At the r2SCAN+rVV10 level, one Ne atom in hydrogenated amorphous carbon (a-C:H) with 36% H (modelled as C96H54) (at one cell's bottleneck, in a ring of 21 C atoms, centred 1.44 Å from the nearest atom of the undisturbed glass, closest contact Ne to H 1.91 Å) (remark: the glass is a bond-switching model) shows a hop length d over the migration barrier of 5.4 angstrom, a largest net atomic displacement in the glass network on barrier crossing of 0.2 angstrom, an energy barrier for that single jump from its higher-energy side at coarser settings of 0.70 eV and a saddle-point energy of that single hop relative to its lower-energy endpoint (lower-precision settings) of 0.84 eV.

According to RPBE on rescaled r2SCAN geometries, one additional Cl atom incorporated in an amorphous Ta₄N₅ matrix (in one cell, at the most stable site, with nearby atoms Ta 2.38, Ta 2.45, Ta 2.48, N 2.68 Å away, without zero-point energy) (remark: not checked against measurements; a most stable site has a host atom moved to another place, and a lower one may have been missed; a learned potential made the glass) has a dissolution energy per atom from gaseous Cl₂ at the most stable site of -0.29 eV.

According to r2SCAN, Al₂O₃ (space group R3̄c) (corundum phase, relaxed shear deformation on the (011̄2) plane in the [011̄1̄] direction) has a d(Al–O) of the most stretched bond at shear strain γ = 0% of 1.855 angstrom, a d(Al–O) of the most stretched bond at shear strain γ = 1.4% of 1.862 angstrom, a d(Al–O) of the most stretched bond at shear strain γ = 3.5% of 1.870 angstrom, a d(Al–O) of the most stretched bond at shear strain γ = 7% of 1.886 angstrom, a d(Al–O) of the most stretched bond at shear strain γ = 10.5% of 1.902 angstrom and a d(Al–O) of the most stretched bond at shear strain γ = 14% of 1.918 angstrom.

At the LDA level, cation–anion codoped Pca2₁ ZrO₂ (Nb on 3.12% of cation sites, N on 1.56% of anion sites) (fully relaxed, single Zr₃₁NbO₆₃N SQS) (remark: not checked against measurements) shows a lattice constant a of 5.211 angstrom, a b-axis lattice constant of 5.011 angstrom and a unit-cell edge c of 5.029 angstrom.

At the scalar-relativistic MP2 level, the Xe + Hf system (two neutral atoms in free space) (most stable electronic state found, E = 0 for the dissociated atoms) (remark: not checked against measurements) shows a V(r = 0.4 Å) of 8388.9 eV, a V(r = 0.45 Å) of 5785.4 eV, a V(r = 0.8 Å) of 764.7 eV, a V(r = 0.9 Å) of 476.6 eV, a V(r = 1 Å) of 309.3 eV and a V(r = 1.1 Å) of 205.3 eV.

At the r2SCAN+rVV10 level, the removal of one surface atom as Cu(g) on clean Cu(110) surface after uptake of 1.4 I atoms/nm² (0.72 nm² surface cell) (remark: not checked against measurements; an upper bound) shows a ΔE_removal at the most favorable site found, with any ligands drawn from the surface of 4.41 eV.

At the LAK on r2SCAN geometries level, an In atom (bonded to 5 O; to 6 O without the defect; 2.44 Å from the defect) at an O vacancy holding one H (charge +1; as H on metal; the missing O was bonded to 3 In and 1 Ga; nearest metals Ga at 2.0 Å, In at 2.3 Å, In at 2.4 Å, In at 2.5 Å and In at 2.9 Å) in amorphous indium gallium zinc oxide with an atomic ratio of In:Ga:Zn = 3:1:1 (remark: such values missed their lab check, which had only other elements; a learned potential made the glass) shows an indium-115 quadrupolar coupling C_Q of 198 MHz.

According to r2SCAN molecular dynamics, one impact of a neutral 25 eV Ar atom on Si(100)-(2×1):Br with one Br per dimer Si atom (incident along the normal, on a line that passes 0.93 Å from Br 2.1 Å above the top and 0.70 Å from Si at the top, slab at 0 K, depths below the host's highest atom, negative above it) (remark: one trajectory, not a mean) has a nearest-neighbor distance dNN of the projectile at 38.5 fs of 2.45 angstrom, a nearest-neighbor distance dNN of the projectile at 47.4 fs of 2.68 angstrom, a nearest-neighbor distance dNN of the projectile at 69.7 fs of 1.95 angstrom, a nearest-neighbor distance dNN of the projectile at 97.2 fs of 3.19 angstrom, a nearest-neighbor distance dNN of the projectile at 117.9 fs of 3.49 angstrom and a nearest-neighbor distance dNN of the projectile at 159.9 fs of 4.24 angstrom.

At the transition-state theory on optB88-vdW//r2SCAN+rVV10 level, the reaction Mo(CO)6 → Mo(CO)5* + CO* at a full inhibitor layer of 1-hexyne (bound by BuCCH → C6H9* + ½ H2; 5.4 per nm²), less one molecule per cell, on W(110) (clean surface) (1.48 nm² supercell, gas pressure 10 Pa) (remark: not checked against measurements; a structure isn't fully relaxed; an upper limit; from a constrained structure, not a true saddle; its electronic state is in doubt; other bonds change too; the top may be a constrained point on the way into the layer; the true top may be higher; with estimated vibrations) shows an Arrhenius activation energy at 250 °C, relative to the adsorbed state of 2.30 eV and a log10 of the rate constant from the adsorbed state in s⁻¹ at 250 °C of -12.1.

According to CCSD(T)//PBE0-D3(BJ), the gas-phase reaction ZnMeEt → ZnMe + Et (remark: the same calculation in ωB97M-V missed its lab check) has a bond-breaking enthalpy at 298 K of 296.3 kJ/mol.

According to transition-state theory on optB88-vdW//r2SCAN+rVV10, the reaction Mo(CO)6 → Mo(CO)5* + CO at a full inhibitor layer of 1,2,4-triazole (bound by triazole + OH* → C2H2N3* + H2O; 3.4 per nm²) on amorphous SiO₂ with 4.1 OH/nm² (1.45 nm² supercell, gas pressure 10 Pa) (remark: not checked against measurements; one patch of a glass that a learned potential made; the slab has a lower form; with estimated vibrations) has a log10 of the site-normalized net reaction rate in s⁻¹ at 150 °C, with competing channels neglected of -12.7, a log10 of the site-normalized net reaction rate in s⁻¹ at 250 °C, with competing channels neglected of -10.3 and a log10 of the site-normalized net reaction rate in s⁻¹ at 350 °C, with competing channels neglected of -8.7.

At the r2SCAN with spin–orbit coupling level, AgZr₅Sb₃ (space group P6₃/mcm) (DFT-r2SCAN optimised crystal structure) shows a resistivity–mean free path product for transport along a, constant-λ approximation of 40.9 ×10⁻¹⁶ Ω m², a ρλ along the c axis at constant λ of 15.4 ×10⁻¹⁶ Ω m² and a ρλ product (constant mean free path, from the direction-averaged conductivity) of 26.4 ×10⁻¹⁶ Ω m².